Relaxed structures from a DFT study of an O vacancy near the interface of Al2SiO5 on GaN(0001)

They can include metastable forms and reference structures, such as a clean host or a free molecule. Learned potentials proposed many of the starting structures, and made any amorphous part.

A periodic cell (Al60Ga150H8N150O151Si30, charge +1, net moment 1 μB), relaxed in HSE06:
549
Lattice="11.037 11.47 0 -11.92 11.47 0 0.5053 -0.5656 23.5528" pbc="T T T"
N -4.27 8.613 0.02
N 7.256 8.603 0.03
N 0.99 10.143 0.044
N -8.326 12.411 0.042
N 3.153 12.399 0.021
N 0.025 13.145 0.037
N -1.598 19.326 0.039
N 0.495 1.657 0.064
N 2.705 3.978 0.099
N -3.402 5.547 0.081
N -1.199 7.837 0.082
N -2.11 10.872 0.055
N 9.4 10.869 0.083
N 2.256 15.434 0.058
N -3.84 17.036 0.072
Ga 3.641 7.546 0.539
Ga -5.641 9.851 0.541
Ga -3.46 12.213 0.462
Ga 8.024 12.182 0.531
Ga -6.528 12.986 0.498
Ga 4.948 12.969 0.496
Ga -4.342 15.215 0.54
Ga 1.421 5.307 0.637
Ga -1.604 6.002 0.626
Ga -4.784 6.824 0.61
Ga -7.829 7.546 0.583
Ga 5.857 9.828 0.557
Ga -8.649 10.589 0.619
Ga 2.818 10.559 0.586
Ga -1.234 14.499 0.594
Ga 7.133 15.204 0.57
Ga -7.402 16.001 0.59
Ga 4.066 15.982 0.567
Ga 0.959 16.717 0.642
Ga -2.035 17.467 0.583
Ga -5.219 18.303 0.624
Ga -0.772 2.995 0.671
Ga 0.58 8.341 0.659
Ga -2.556 9.08 0.702
Ga -11.792 11.376 0.71
Ga -0.34 11.391 0.703
Ga -9.662 13.682 0.706
Ga 1.801 13.659 0.671
Ga 0.16 19.799 0.683
Ga -2.977 20.55 0.719
N -3.88 3.742 2.529
N -7.855 7.571 2.544
N 3.616 7.567 2.533
N -5.642 9.887 2.504
N 5.852 9.883 2.522
N 2.759 10.623 2.549
N -3.451 12.165 2.452
N 8.034 12.155 2.498
N -6.52 12.923 2.474
N 4.958 12.92 2.476
N -4.319 15.217 2.507
N 4.07 15.974 2.538
N -2.084 17.514 2.543
N -0.781 2.977 2.607
N 1.427 5.302 2.586
N -1.654 6.037 2.579
N -4.76 6.811 2.565
N 0.561 8.338 2.59
N -2.54 9.103 2.62
N -8.718 10.624 2.557
N -11.81 11.373 2.622
N -0.349 11.387 2.62
N -9.622 13.67 2.623
N 1.854 13.667 2.597
N -1.227 14.464 2.553
N -7.406 15.976 2.557
N 0.986 16.759 2.579
N -5.194 18.287 2.578
N 0.129 19.809 2.594
N -2.965 20.569 2.629
Ga -2.565 2.47 3.185
Ga 2.754 4.009 3.202
Ga -0.332 4.77 3.225
Ga -3.434 5.53 3.187
Ga -6.526 6.285 3.179
Ga 4.948 6.297 3.173
Ga 1.884 7.071 3.236
Ga -1.208 7.823 3.226
Ga -4.327 8.597 3.192
Ga 7.158 8.598 3.203
Ga -7.392 9.349 3.191
Ga 4.081 9.346 3.175
Ga -10.469 10.12 3.25
Ga 1.003 10.124 3.229
Ga -2.131 10.902 3.209
Ga 9.358 10.896 3.225
Ga -5.199 11.664 3.156
Ga 6.271 11.657 3.175
Ga -8.267 12.408 3.203
Ga 3.203 12.398 3.192
Ga 0.085 13.181 3.23
Ga -3.003 13.943 3.151
Ga -6.081 14.708 3.162
Ga 5.39 14.7 3.167
Ga 2.314 15.463 3.195
Ga -0.78 16.236 3.21
Ga -3.869 17.001 3.169
Ga 1.446 18.525 3.235
Ga -1.646 19.283 3.229
Ga 0.536 1.701 3.256
N -2.554 2.467 5.138
N -3.434 5.53 5.143
N -6.53 6.293 5.132
N 4.948 6.295 5.131
N -4.323 8.597 5.144
N -7.404 9.354 5.144
N 4.074 9.357 5.14
N -5.196 11.655 5.117
N 6.276 11.656 5.134
N -2.99 13.937 5.111
N -6.084 14.703 5.118
N 5.39 14.704 5.125
N -3.87 16.999 5.127
N 0.541 1.697 5.195
N 2.745 3.993 5.156
N -0.334 4.762 5.167
N 1.87 7.067 5.18
N -1.212 7.834 5.172
N 7.157 8.6 5.151
N -10.488 10.125 5.185
N 0.991 10.127 5.176
N -2.113 10.895 5.156
N 9.366 10.895 5.165
N -8.283 12.405 5.155
N 3.19 12.406 5.152
N 0.098 13.174 5.178
N 2.305 15.463 5.15
N -0.774 16.232 5.151
N 1.431 18.533 5.172
N -1.652 19.3 5.169
Ga 0.092 -0.084 5.829
Ga 2.314 2.213 5.811
Ga -0.79 2.979 5.792
Ga -3.882 3.741 5.77
Ga 4.513 4.514 5.77
Ga 1.434 5.277 5.798
Ga -1.662 6.042 5.775
Ga -4.77 6.807 5.772
Ga 6.71 6.805 5.762
Ga -7.834 7.569 5.798
Ga 3.644 7.575 5.796
Ga 0.555 8.35 5.822
Ga -2.555 9.105 5.787
Ga 8.921 9.104 5.788
Ga -5.642 9.872 5.785
Ga 5.829 9.87 5.793
Ga -8.719 10.624 5.819
Ga 2.756 10.624 5.819
Ga -0.344 11.388 5.817
Ga -3.434 12.166 5.783
Ga 8.038 12.163 5.795
Ga -6.52 12.928 5.776
Ga 4.948 12.928 5.785
Ga 1.869 13.683 5.81
Ga -1.231 14.45 5.781
Ga -4.317 15.209 5.753
Ga 4.069 15.983 5.778
Ga 0.992 16.742 5.795
Ga -2.103 17.505 5.769
Ga 0.114 19.81 5.819
N -0.783 2.976 7.743
N -3.881 3.736 7.724
N 4.501 4.51 7.723
N 1.436 5.276 7.745
N -1.651 6.041 7.717
N -4.777 6.807 7.724
N 6.702 6.803 7.712
N -7.839 7.567 7.742
N 3.643 7.571 7.741
N -2.551 9.1 7.742
N 8.919 9.103 7.736
N -5.649 9.873 7.736
N 5.825 9.873 7.748
N -3.424 12.165 7.734
N 8.045 12.163 7.744
N -6.532 12.93 7.725
N 4.935 12.936 7.734
N -1.222 14.454 7.731
N -4.319 15.202 7.705
N 4.059 15.989 7.729
N 0.994 16.752 7.742
N -2.094 17.504 7.706
N 0.079 -0.086 7.785
N 2.305 2.203 7.779
N 0.565 8.364 7.776
N -8.731 10.618 7.777
N 2.748 10.621 7.786
N -0.347 11.384 7.782
N 1.863 13.684 7.78
N 0.116 19.828 7.764
Ga -3.43 5.538 8.307
Ga -5.198 11.664 8.348
Ga -3.876 17.002 8.294
Ga -1.664 19.295 8.337
Ga 0.525 1.698 8.397
Ga -2.546 2.475 8.378
Ga 2.751 4.002 8.393
Ga -0.329 4.762 8.353
Ga -6.537 6.287 8.408
Ga 4.941 6.284 8.391
Ga 1.887 7.064 8.384
Ga -1.207 7.829 8.356
Ga -4.324 8.589 8.37
Ga 7.151 8.583 8.369
Ga -7.403 9.332 8.416
Ga 4.071 9.334 8.433
Ga -10.5 10.141 8.441
Ga -2.122 10.878 8.408
Ga 9.34 10.873 8.418
Ga 6.268 11.668 8.357
Ga -8.276 12.395 8.401
Ga 3.192 12.398 8.419
Ga 0.081 13.175 8.394
Ga -2.982 13.951 8.369
Ga -6.094 14.721 8.354
Ga 5.375 14.723 8.367
Ga 2.309 15.483 8.402
Ga -0.767 16.236 8.358
Ga 1.438 18.538 8.391
Ga 0.989 10.144 8.471
N -3.41 5.549 10.233
N -3.862 17.008 10.216
N -2.531 2.489 10.343
N -0.314 4.752 10.304
N 4.93 6.255 10.346
N 1.891 7.056 10.317
N -1.176 7.811 10.292
N -4.334 8.579 10.316
N 7.142 8.566 10.316
N -5.199 11.687 10.278
N 6.258 11.7 10.285
N -2.965 13.969 10.331
N -6.103 14.734 10.303
N 5.365 14.744 10.315
N -0.748 16.24 10.311
N 1.431 18.554 10.329
N -1.651 19.28 10.259
N 0.511 1.691 10.369
N 2.734 3.989 10.367
N -6.547 6.272 10.37
N -7.403 9.309 10.363
N 4.075 9.304 10.389
N -10.524 10.178 10.432
N -2.155 10.874 10.379
N 9.299 10.867 10.393
N -8.272 12.381 10.373
N 3.184 12.392 10.393
N 0.06 13.176 10.356
N 2.296 15.493 10.374
N 0.977 10.174 10.488
Ga -1.65 6.039 10.844
Ga -2.111 17.512 10.828
Ga 2.298 2.188 10.904
Ga -3.885 3.795 10.851
Ga 1.43 5.299 10.947
Ga -4.76 6.783 10.892
Ga 6.711 6.767 10.882
Ga 0.575 8.325 10.939
Ga -5.637 9.888 10.931
Ga 5.846 9.885 10.928
Ga -3.463 12.191 10.942
Ga -6.504 12.937 10.924
Ga 4.948 12.947 10.941
Ga 1.835 13.69 10.905
Ga -4.321 15.262 10.856
Ga 0.084 19.814 10.908
Ga -0.775 3.004 10.973
Ga 4.497 4.503 11.033
Ga -2.556 9.038 10.986
Ga 8.911 9.024 11.001
Ga -8.697 10.581 11.041
Ga 11.032 11.402 11.037
Ga 7.99 12.184 10.973
Ga -1.214 14.491 10.989
Ga 0.992 16.797 10.975
Ga -7.857 7.545 11.1
Ga 3.636 7.521 11.099
Ga 2.812 10.591 11.128
Ga -0.429 11.423 11.053
Ga 4.054 15.988 11.061
H -2.395 8.783 12.484
H -2.791 20.22 12.501
O 6.115 10.321 12.637
O -3.913 3.818 12.699
O -1.678 5.657 12.688
O -4.611 6.404 12.677
O -5.593 10.307 12.669
O -4.323 15.265 12.709
O -2.176 17.136 12.66
O -5.114 17.817 12.659
O 0.125 19.778 12.725
O 2.28 1.957 12.781
O 1.185 5.446 12.846
O 0.925 8.167 12.753
O -8.412 10.316 12.835
O -3.576 12.499 12.82
O -6.435 13.282 12.786
O 4.993 13.3 12.802
O 1.766 13.598 12.763
O -0.415 0.365 12.905
O -0.332 3.143 12.886
O 4.141 4.13 12.893
O 3.559 7.062 12.875
O 3.299 10.4 12.895
O -0.842 11.86 12.906
O 7.895 12.541 12.854
O -0.808 14.672 12.887
O 3.717 15.668 12.948
O 0.764 16.98 12.884
O 3.075 18.622 12.878
Al -4.775 13.702 13.413
Al 6.652 13.726 13.414
Al 0.619 1.743 13.513
Al -0.332 4.823 13.481
Al -3.272 5.407 13.498
Al -0.797 16.371 13.455
Al -3.743 16.865 13.52
Al 0.151 13.277 13.566
Al -8.014 13.654 13.605
Al 3.396 13.7 13.621
Al 2.13 6.673 13.757
Al -2.429 11.575 13.862
Al 9.05 11.651 13.907
Al 1.819 18.05 13.884
Si -5.091 10.021 14.142
O -3.41 10.032 14.055
Si 6.5 10.04 14.141
O 8.216 10.036 14.097
Al 6.304 7.006 14.246
Si 0.513 8.807 14.185
Si 0.056 20.248 14.225
Al -5.095 7.01 14.287
Si -8.779 10.699 14.319
Si 4.227 4.743 14.417
O -10.372 10.278 14.44
Si 2.843 10.784 14.383
O -1.025 8.902 14.471
O 1.324 10.161 14.46
Si 3.899 16.19 14.499
O -3.332 7.001 14.636
O -5.578 8.582 14.65
O 5.939 8.618 14.625
O -8.156 12.186 14.643
O 2.973 12.347 14.609
O -3.851 18.476 14.587
O -2.658 4.43 14.833
O 5.523 5.554 14.826
Al -2.665 8.611 14.926
O -3.168 15.955 14.934
O 5.198 17.014 14.855
Al 8.824 8.534 14.98
O -1.337 19.916 14.961
O 2.938 5.535 15.092
O 1.125 7.513 15.052
O -4.807 13.812 15.088
O 6.661 13.862 15.085
O -7.942 14.698 15.099
O -0.824 16.978 15.136
O 0.931 19.099 15.062
O 0.911 1.675 15.175
O -5.507 11.119 15.226
O 6.075 11.148 15.206
O 0.301 13.231 15.236
O 3.651 14.696 15.153
O 2.624 17.019 15.18
O -0.251 5.223 15.268
O -2.267 12.086 15.46
O 9.362 12.214 15.482
O -8.164 10.144 15.779
O 3.54 10.326 15.86
Si -1.675 4.704 16.005
Si -2.166 16.461 16.027
Al -6.871 11.488 16.16
Al -0.428 18.467 16.319
Al 0.117 6.751 16.422
O -2.9 9.133 16.519
O 8.552 9.215 16.504
Al 1.061 0.747 16.56
Si -5.175 13.905 16.598
Si 6.222 13.91 16.581
Al 5.126 11.143 16.653
Al 0.507 12.473 16.73
O -1.32 3.309 16.808
O -6.671 13.176 16.8
Al -8.385 14.026 16.796
Al 3.11 14.005 16.835
O -2.345 17.885 16.837
O 0.77 10.686 16.917
O 4.84 13.038 16.862
O 1.863 3.534 16.991
Al 2.834 5.16 16.965
O -1.783 6.018 16.971
O -10.689 10.521 16.976
Al 9.047 12.85 17.014
O 1.489 15.022 17.05
Al -2.532 12.239 17.097
O -1.585 15.385 17.078
Al 2.383 16.701 17.057
O -9.185 12.436 17.202
O 6.251 15.366 17.23
O -0.294 8.197 17.285
O -5.177 15.345 17.271
O 0.681 17.35 17.295
O 1.469 6.209 17.436
Al -8.852 10.591 17.415
Al 2.61 10.741 17.387
O 2.211 12.547 17.36
O 7.322 13.061 17.514
Al 0.294 3.212 17.649
O -4.138 12.976 17.556
O 4.078 4.019 17.71
O 3.881 6.681 17.714
O 3.677 15.511 17.733
Al 0.03 15.719 17.678
O -0.636 19.601 17.651
O -4.855 6.723 17.831
O 6.689 6.846 17.765
O 6.506 10.176 17.83
O -0.103 1.378 17.861
Si 0.398 9.454 17.923
Si 8.107 9.744 17.904
O -0.893 12.609 17.884
Si -3.287 9.36 18.029
O -7.193 10.85 17.967
O 3.227 18.153 17.961
Al -3.065 6.496 18.239
O 2.022 9.087 18.165
O -4.845 9.569 18.198
O 4.176 10.854 18.227
O 8.922 11.223 18.245
Al -3.493 18.305 18.214
Si -0.03 20.929 18.168
O -2.637 10.91 18.4
Al 2.392 7.378 18.475
O -9.42 9.209 18.502
Si -6.245 6.867 18.598
Si 5.305 6.949 18.557
Al -6.291 15.616 18.575
Al 5.208 15.58 18.601
O -2.787 8.091 18.894
O 8.41 8.505 18.915
O -0.126 4.05 19.103
O -0.238 10.099 19.226
Al 5.387 10.1 19.238
Al -6.045 10.25 19.155
O -3 16.868 19.208
O -2.693 5.077 19.252
O 4.927 8.336 19.333
Al -1.192 11.512 19.292
Al 10.268 11.733 19.275
Al 2.458 19.349 19.328
O -0.699 21.787 19.311
O -2.192 2.373 19.351
O -6.794 8.266 19.395
Al 7.145 13.184 19.386
Al -4.388 13.259 19.389
O -0.464 15.687 19.406
O -2.779 14.093 19.49
Si -1.659 3.939 19.62
O 5.39 5.621 19.558
O -5.738 14.331 19.643
O 5.832 14.313 19.649
Si -2.128 15.607 19.616
O 4.906 17.039 19.625
O -4.948 11.626 19.955
O 6.667 11.583 20.03
O 2.056 6.966 20.074
O -1.254 12.371 20.906
O -0.749 0.891 20.978
O -6.232 10.069 21.039
O -8.683 8.848 21.099
O 5.351 10.042 21.099
O -1.306 3.719 21.249
O 1.9 16.211 21.223
O 1.456 2.569 21.317
O 2.33 4.738 21.33
O -5.189 7.507 21.328
O 6.373 7.499 21.346
O -3.545 9.841 21.261
O -10.026 11.13 21.317
O 1.269 11.078 21.299
O -4.272 13.445 21.34
O 7.302 13.525 21.331
O 1.012 14.026 21.272
O -1.83 15.362 21.289
O -2.482 18.744 21.301
O -2.123 7.272 21.372
O 2.92 9.043 21.378
O 8.055 9.85 21.374
Si -4.795 10.826 21.443
O -7.306 14.07 21.429
O 4.206 14.157 21.392
Al 0.026 15.68 21.364
O 0.081 17.677 21.407
O 3.511 18.166 21.434
O -0.254 20.214 21.412
O -4.758 4.519 21.525
Al -5.848 5.86 21.522
Al 5.679 5.887 21.516
O 0.237 5.992 21.47
Si 2.438 6.366 21.509
O 4.063 6.686 21.51
Al -6.829 8.441 21.539
Al 4.609 8.446 21.517
O 0.223 8.618 21.483
Si 6.767 10.789 21.5
Al -2.492 13.667 21.489
Si -5.683 14.415 21.516
Si 5.847 14.44 21.503
O -5.224 15.957 21.507
Al -1.994 2.097 21.633
Al 0.478 4.224 21.601
Al -3.58 8.133 21.668
Al 7.957 8.126 21.672
Al 0.383 12.465 21.732
Si 1.893 17.784 21.663
Al 0.894 0.991 21.765
Al 3.07 3.223 21.809
Si -9.967 9.608 21.789
Si 1.503 9.579 21.821
Al 2.623 14.678 21.764
Si -0.622 7.289 21.877
Si -1.01 18.85 21.858
H -2.938 4.991 22.614
H -1.576 10.23 22.591
H 9.883 10.244 22.618
H 3.612 11.824 22.555
H -7.877 11.863 22.578
H -3.375 16.472 22.606
N -4.764 11.132 23.221
N 6.752 11.134 23.265
N 2.313 6.532 23.371
N -2.459 13.423 23.4
N -5.601 14.176 23.421
N 5.888 14.165 23.409
N -0.216 15.67 23.417
N 1.898 17.965 23.443
N -2.001 1.921 23.494
N 0.216 4.16 23.529
N -6.031 5.733 23.507
N 5.479 5.728 23.535
N -6.887 8.749 23.455
N 4.636 8.745 23.492
N -9.93 9.546 23.54
